Compound  Space group  Theory  Result
B3 magnesium telluride  -  r²SCAN+rVV10  bulk modulus 39 GPa
USc6C6  R-3  DFT-HSE06  calculated least direct gap 0.83 eV
ZnTiN2 (zinc titanium nitride)  P21  the study of doping limits (r²SCAN+rVV10, against HSE06's band edges)  p-type doping limit above the valence-band top 1.16 eV; n-type doping limit below the conduction-band bottom 0.78 eV; lower doping limit 0.78 eV
LaRh2As  Cmcm  r²SCAN+rVV10  bulk modulus 142 GPa
ZnBeGe2N4  I-4  DD-RSH-CAM with spin-orbit coupling  calculated band gap 4.3 eV
wurtzite beryllium telluride  P63mc  r²SCAN with spin-orbit coupling  split-off energy of the valence edge in r2SCAN 0.943 eV; spin splitting at the valence edge in r2SCAN 0.000 meV; linear coefficient of the valence edge's spin splitting in r2SCAN 0.00 eV Å; share of Rashba's pattern in the valence edge's spins in r2SCAN 0.00 %; spin splitting at the conduction edge in r2SCAN 0.000 meV
BaPtAl  P4/nmm  DFT-r2SCAN  magnetic moment 0.0 μB/atom
TaNbSi4  P6222  r²SCAN+rVV10  density 7.42 g/cm³; energy above competing phases 0 meV/atom; cohesive energy 6.25 eV/atom; states at Fermi level 0.32 per eV per atom